formula	symmetry	case	functional	remark	result
amorphous Ga-Zn-O with Ga:Zn = 2:1	-	Zn atom (neighbours O at 1.91, 1.93, 2.06 and 2.11 Å; nearest metal Zn at 2.74 Å; 3.86 Å from the defect) at an O vacancy (charge +2; the missing O was bonded to 1 Ga and 2 Zn; nearest metals Ga at 1.9 Å, Zn at 2.9 Å, Ga at 2.9 Å, Zn at 3.0 Å and Zn at 3.1 Å)	r2SCAN	such values missed their lab check; a learned potential made the glass	zinc-67 quadrupolar coupling C_Q -24.3 MHz; η (EFG) 0.41
ClF<sub>3</sub> on bare C-type (bixbyite) In<sub>2</sub>O<sub>3</sub>(111)	-	coverage 0.56 per nm², reacted: split into F2Cl (on In and O) and F (on In), 1 Cl-F bond opened	ωB97M-V//r²SCAN+rVV10	not checked against measurements; other products may be lower	reactive adsorption energy from the gas (negative if exothermic) -4.20 eV
Sc atom inserted into amorphous SiO<sub>2</sub>	-	mean over cells' lowest sites	DD-PBE0 on r²SCAN geometries	not checked against measurements; a learned potential made the glass	transition level ε(3+/2+) measured from the VBM 4.20 eV; transition level ε(2+/+) measured from the VBM 5.22 eV; transition level ε(+/0) measured from the VBM 7.36 eV
a free-standing (111) film of 5 cation layers cut from polar orthorhombic (Pca21) Hf0.5Zr0.5O2	-	polar axis c, Hf and Zr in alternate planes, with 1 × (O replaced by N on the positive face and H⁺ added on the negative face) per 45 Å² cell	r²SCAN+rVV10	not checked against measurements	ECN of cation layer 1 from the P+ surface 5.6; ECN of cation layer 2 from the P+ surface 6.8; ECN of cation layer 3 from the P+ surface 6.8; ECN of cation layer 4 from the P+ surface 6.8; ECN of cation layer 5 from the P+ surface 5.9
gallium nitride (GaN)	-	K<sub>Ga</sub>, charge -2	r2SCAN	-	on-site IFC of K (softest axis) 10.0 eV/Å²; middle eigenvalue of the on-site force-constant matrix of K 10.0 eV/Å²; on-site force constant of K along the stiffest direction 10.5 eV/Å²
CH2 adsorbed on bare TiN(100)	-	coverage 0.86 per nm², intact	rev-vdW-DF2	-	shortest C(adsorbate)-Ti(surface) bond length 2.17 angstrom
gas-phase dissociative electron attachment e⁻ + HfPhCl3 → HfCl3 + Ph⁻	-	-	B2GP-PLYP-D3(BJ)//ωB97X-D3(BJ)	not checked against measurements	0 K thermochemical limit for the reaction 2.93 eV
YAl<sub>3</sub>N<sub>4</sub>	#8	La<sub>Al</sub>, an ordered alloy, on the 2a site with 4 N neighbours at a mean 1.96 Å	r2SCAN	-	QTAIM charge of the La atom with the defect in the 0 charge state 1.82 e
gas-phase dissociative ionization e⁻ + In(CH2tBu)Cl2 → InCl2⁺ + CH2tBu + 2 e⁻	-	-	r²SCAN-D4//ωB97X-D3(BJ)	not checked against measurements	0 K thermochemical limit for the reaction 10.61 eV
the reaction RhCl* → Rh* + Cl* on Rh(111)	-	-	optB88-vdW//rev-vdW-DF2	this method puts whole depositions too far uphill	Δ<sub>r</sub>E for separately adsorbed species 0.03 eV
dissociative attachment process e + CoO<sub>2</sub> → O⁻ + CoO in the gas phase	-	-	r²SCAN-D4//ωB97X-D3(BJ)	not checked against measurements; a ground state's spin is unsure	0 K thermochemical limit for the reaction 2.38 eV
Cu atom inserted into amorphous Zn<sub>2</sub>SiO<sub>4</sub>	-	mean over cells' lowest sites	PBEsol on r²SCAN geometries	not checked against measurements; a learned potential made the glass	transition level ε(2+/+) measured from the VBM 0.75 eV
Al(CH3CH(CH2)CH3)I adsorbed on Al-terminated θ-CuAl2(001)	-	-	optB88-vdW//rev-vdW-DF2	the same calculation in rev-vdW-DF2 missed its lab check	formation energy relative to Al(s), CH<sub>4</sub>(g), HI(g) and H<sub>2</sub>(g) 0.01 eV
amorphous In-Zn oxide (In:Zn = 1:3)	-	Zn atom (bonded to 4 O; 3.57 Å from the defect) at an O vacancy (charge +2; the missing O was bonded to 4 Zn; nearest metals Zn at 2.4 Å, Zn at 2.5 Å, Zn at 2.6 Å, Zn at 2.6 Å and Zn at 3.3 Å)	r2SCAN	not checked against measurements; a learned potential made the glass; includes a lasting rearrangement of the glass; without the cell's charged background, about 0.2 eV higher per unit of positive charge; with the core hole its sign may differ	initial-state zinc 1s core-electron binding energy minus its mean value in the film without defects -0.46 eV; initial-state Zn 1s core-level binding energy shift relative to the same atom in the defect-free structure -0.43 eV
gas-phase reaction AsMe → As + Me	-	-	CCSD(T)//PBE0-D3(BJ)	-	bond dissociation energy at 298 K (as an enthalpy) 224.1 kJ/mol
the reaction CHC* → C2* + H* on Cu(111)	-	-	RPBE//rev-vdW-DF2	-	reaction barrier measured from the adsorbed reactant 1.51 eV
gaseous AlHBr	-	name: bromohydridoaluminium	ωB97M-V//ωB97X-D3(BJ)	-	E(cation, optimized) − E(cation, neutral geometry) -0.91 eV; ΔE<sub>relax</sub> (anion, neutral geometry → anion geometry) -0.45 eV
gas-phase dissociative ionization e⁻ + InMe2(iPr) → InMe(iPr) + CH3⁺ + 2 e⁻	-	-	CCSD(T)//ωB97X-D3(BJ)	not checked against measurements	0 K thermochemical limit for the reaction 12.48 eV
Re cluster with 3 atoms on W(110)	-	lowest form found, unreacted with the surface	PBEsol	the same calculation in r2SCAN+rVV10 missed its lab check	binding energy per atom relative to isolated adatoms (positive = bound) 0.12 eV; E<sub>detach</sub> (one atom to an isolated adatom) 0.41 eV; E<sub>form</sub> per atom (vs. bulk metal) 1.04 eV; average binding energy per atom of the supported cluster, free-atom reference (positive = bound) 7.75 eV
SiFN(CH<sub>3</sub>)<sub>2</sub>* → N(CH<sub>3</sub>)<sub>2</sub>* + SiF* on Ni/Si-terminated NiSi(111)	-	-	rev-vdW-DF2	not checked against measurements; the surface itself rearranges	Δ<sub>r</sub>E for separately adsorbed species -0.18 eV
gaseous Ta(OEt)	-	name: ethoxotantalum	ωB97M-V without VV10//ωB97X-D3(BJ)	not checked against measurements	average static electronic dipole polarizability 16.6 Å3
adsorbate-free Co(0001)	-	C atom (in C10H8Co; bonded to H, 2 C and Co; one of 8 alike) of reacted CoCp2 (split into C10H8Co (on Co) and 2 × H (on Co)), coverage 1.19 per nm²	r²SCAN ΔSCF on r²SCAN+rVV10 geometries	its lab check passed, but had no case like this; other products may be lower	E<sub>B</sub>(C 1s) (E<sub>F</sub> = 0, calibrated to one experimental line) 284.56 eV
amorphous multicomponent oxide with In, Ga and Zn cations in a mole ratio of 1:2:1	-	O atom (bonded to 3 Zn; 3.00 Å from the defect) at an O vacancy holding one H (charge +1; as H on metal; the missing O was bonded to 1 In, 2 Ga and 1 Zn; nearest metals Zn at 1.9 Å, In at 2.0 Å, Ga at 2.4 Å, Ga at 2.9 Å and Ga at 3.2 Å)	r2SCAN	such values missed their lab check; a learned potential made the glass; includes a lasting rearrangement of the glass	¹⁷O quadrupolar coupling constant C_Q 3.29 MHz; η (EFG) 0.34
Co(CH3CH(CH3)NCHCNCH(CH3)CH3)(iPr-dad) adsorbed on Co/Si-terminated CoSi(100)	-	iPr-dad: 1,4-diisopropyl-1,4-diazabutadiene	optB88-vdW//rev-vdW-DF2	the same calculation in rev-vdW-DF2 missed its lab check	formation energy relative to Co(s), CH<sub>4</sub>(g), NH<sub>3</sub>(g) and H<sub>2</sub>(g) 11.63 eV